Calculated properties

- hydroxylated α-cristobalite SiO2(101) (single silanols, 4.9 OH/nm²), band of the O-H stretch of weakly hydrogen-bonded OH bonded to B (one mode per cell) at the reacting site before the step B-O-H* + Hf(NMe2)4 → B-O-Hf(NMe2)3* + HNMe2 (earlier: BCl3 binds at O-H and loses Cl as HCl, then H2O replaces the grafted group's Cl with OH, releasing HCl (twice)), supercell cross-section 1.6 nm²: r2SCAN+rVV10 mean length of the stretching bonds 0.967 Å, Cartesian force constant between the bond's two atoms (along the bond) 47.1 eV/Å², hydrogen-bond length from H to O 2.39 Å